[r2SCAN] Na2 O2 [#189]: density = 2.67 g/cm³, cohesive energy = 3.16 eV/atom [expt.: density 2.6 g/cm³ (hexagonal)]